At the r2SCAN level, a neutral Ti-on-Mg antisite (TiMg) in Mg2TiIn3S8 in R-3m (periodic cell with 28 atoms) shows a mean outward shift of the defect site's first shell of neighbours of -0.034 Å and a largest shift of a host atom of 0.061 Å.